According to r2SCAN on r2SCAN+rVV10 geometries, the reaction Al-O + HCl → Al-Cl + H-O of one molecule with one Al-O bond in Al2O3 (amorphous) (one 1.76 Å bond screened for low product energy, nearest neighbours 4 O for the attacked Al and 3 Al for the leaving O, whose remaining bonds lie 97° and 128° from this one) (remark: the same calculation in r2SCAN+rVV10 missed its lab check on reaction energies; a learned potential made the glass; other bonds change too; the search is unsure in glasses with a metal; the molecule splits at another bond first; the attacked bond doesn't fully break) has an energy change on reaction, starting from the free gas and the gas-free glass (negative when favoured) of -0.11 eV.

According to ωB97X-D3(BJ), the gas-phase reaction Al(CH3CH(CH3)O)(CH3)2 + Si(NH2)4 → Al(CH3)2(NH2) + Si(NH2)3(OCH(CH3)2) (second reactant: a molecular model of an amino group; surface modeled: silicon nitride) has a molar entropy of the transition structure for elementary step 1 of 2 on the singlet PES relative to the separated reactants (298 K, 1 bar) of -224.1 J/(mol K) and a ZPE correction to the TS enthalpy relative to the isolated reactants (singlet surface, step 1 of 2) of 11.9 kJ/mol.